Q: What does optB88-vdW on rev-vdW-DF2 geometries give for an ordered monolayer of the alkyne C8H6 (R-C≡CH → RCC* + ½ H2, R = phenyl) on bare Co(0001) (4.76 molecules per nm², 2 per cell) (remark: not checked against measurements; uncertain by about 0.2 μB)?
A: The Δμ_spin of the ferromagnetic slab (coated − uncoated) is -2.0 μB per molecule.

Task: estimate the rev-vdW-DF2 result for an ordered monolayer of the thiol C11H25NS (R-SH → RS* + ½ H2, R = 11-aminoundecyl) on unmodified nickel (111) (packing density 4.81 molecules/nm², 1 per supercell) (remark: not checked against measurements; uncertain by about 0.2 μB).
Answer: Δμ_spin of the ferromagnetic slab (coated − uncoated) -0.4 μB per molecule